Within ωB97M-V//r²SCAN+rVV10, the ligand transfer F* + AlCl(CH3)2 → Cl* + AlF(CH3)2, which hands Cl to a top Hf atom (originally bonded to 6 F) on HfF4(-111) (1.78 nm² cell) (remark: r2SCAN+rVV10 missed its lab check on barriers; a higher saddle may lie on the way; a lower path may exist; a more strongly bound state lies off this path) is found to have an overall barrier (largest rise from any state to a later one, desorption included) of 1.68 eV.
Within RPBE on rescaled rev-vdW-DF2 geometries, inward migration of B at Al-terminated γ-TiAl(110) (indices of the four-atom cell, 1.5 B atoms/nm², from its most stable site up to 2.15 Å deep to that 2.15 to 5 Å deep) (remark: not checked against measurements; a whole plane shifted sideways, so it may depend on the slab's size) is found to have an overall barrier (without zero-point energy) of 2.20 eV.
The reaction O-H* + O-Ta(NtBu)(NEt2)2* → (O)2Ta(NtBu)(NEt2)* + HNEt2 (later ligand exchange; following O-H* + Ta(NtBu)(NEt2)3 → O-Ta(NtBu)(NEt2)2* + HNEt2; the grafted Ta is bonded to two O and one OH of the surface) on hydroxylated monoclinic HfO$_2$(001) surface bearing 7.6 bridging OH per nm² (in-plane supercell area of 1.06 nm²) was studied in r²SCAN+rVV10 (remark: this method missed its lab check on barriers; the path ends above the lowest product, and the step's own rise may be far lower), where its overall barrier (largest rise from any state to a later one, desorption included) equals 1.74 eV.
Within r²SCAN+rVV10 on rescaled rev-vdW-DF2 geometries, inward N diffusion at the FM Ni(111) surface (θ_N = 4.2 nm⁻² (2 atoms/cell), least-bound adatom, IS: lowest on-surface minimum, FS: lowest subsurface minimum at depth ≤ 2.15 Å, rest of the adlayer still adsorbed) (remark: not checked against measurements; the saddle leads to a state with another adatom moved) is found to have an overall barrier (without zero-point energy) of 1.10 eV.
migration of the O atom deeper into Ti at its (0001) surface (O at 1.9 at./nm², from its strongest binding site on the surface to its strongest within 2.15 Å below it) was studied in BEEF-vdW on rescaled rev-vdW-DF2 geometries (remark: the same calculation in rev-vdW-DF2 missed its lab check; magnetic, but relaxed without spin), where its overall barrier (without zero-point energy) equals 1.76 eV.
Within HSE06-D3(BJ)//r²SCAN+rVV10 with a ωB97M-V cluster correction, the etch step (*O)SiF3 + HF(g) → *OH + SiF4(g) (HF breaking the last Si-O back bond, with a neighbouring group of the surface as the proton's relay; once the site has reacted with 2 HF) on α-quartz SiO$_2$ (10$\bar{1}$0) slab, vicinal silanol coverage 7.6 nm⁻² (simulation cell of 1.31 nm²) (remark: r2SCAN+rVV10 missed its lab check on barriers; a better way to the gas may need less; a higher saddle may lie on the way; other bonds change too; the saddle covers only a later part of the step) is found to have an overall barrier (largest rise from any state to a later one, desorption included) of 0.81 eV.
The etch step *In + *OH + HBr(g) → *In-Br + H2O(g) (HBr turning OH into H2O) on hydroxylated bixbyite-type In$_2$O$_3$(111), 3.4 bridging OH/nm² (simulation cell of 1.78 nm²) was studied in HSE06-D3(BJ)//r²SCAN+rVV10 (remark: not checked against measurements; a better way to the gas may need less; no saddle was found), where its overall barrier (largest rise from any state to a later one, desorption included) equals 0.97 eV.
Within RPBE on rescaled rev-vdW-DF2 geometries, O diffusion toward the bulk at the Ni-terminated (100) face of δ-phase Ni$_2$Si (b < a < c setting, least strongly bound atom of a 9.6 nm⁻² O adlayer (5/cell), the rest staying adsorbed, lowest-energy surface site → lowest-energy site ≤ 2.15 Å deep) (remark: not checked against measurements; metastable, as a structure with another adatom moved lies lower; magnetic, but relaxed without spin; the highest saddle may be that of a move along the surface; the saddle leads to a state with another adatom moved) is found to have an overall barrier (without zero-point energy) of 0.84 eV.
Within rev-vdW-DF2//r²SCAN+rVV10, the etch step *Zr + *OH + HF(g) + H2O(g) → *Zr-F + H2O(g) + H2O(g) (HF turning OH into H2O, with H2O as the proton's relay) on monoclinic ZrO$_2$(001) carrying 7.5 bridging OH groups per nm² (simulation cell of 1.07 nm²) (remark: not checked against measurements; a better way to the gas may need less; the barrier may be largely the molecule's release from another site) is found to have an overall barrier (largest rise from any state to a later one, desorption included) of 1.55 eV.
Within HSE06-D3(BJ)//r²SCAN+rVV10, the ligand transfer F* + SiCl2(CH3)2 → Cl* + SiFCl(CH3)2, which hands Cl to a top Li atom (originally bonded to 5 F) on LiF(100) (1.18 nm² cell) (remark: r2SCAN+rVV10 missed its lab check on barriers; a lower path may exist; the product has a lower form) is found to have an overall barrier (largest rise from any state to a later one, desorption included) of 2.03 eV.
Within RPBE//r²SCAN+rVV10, the ligand transfer F* + AlCl(CH3)2 → CH3* + AlFCl(CH3), which hands CH3 to a top Sc atom (originally bonded to 5 F; already with 2 CH3 in place of as many F) on ScF3(100) at its fivefold site (1.62 nm² cell) (remark: r2SCAN+rVV10 missed its lab check on barriers; a lower path may exist; other bonds change too; the product has a lower form) is found to have an overall barrier (largest rise from any state to a later one, desorption included) of 2.78 eV.
N ingress at the Si-terminated (112) face of WSi$_2$ (tetragonal) (θ_N = 9.7 nm⁻² (8 atoms/cell), least-bound atom, IS: lowest subsurface minimum at depth ≤ 2.15 Å, FS: lowest minimum at depth 2.15–4.3 Å, rest of the adlayer still adsorbed) was studied in rev-vdW-DF2 (remark: not checked against measurements; the layer reconstructs the surface, and other reconstructions may be lower), where its overall barrier (without zero-point energy) equals 3.03 eV, its zero-point correction to the barrier equals -0.02 eV and its rate prefactor (300 °C) equals 7.7e+12 s⁻¹.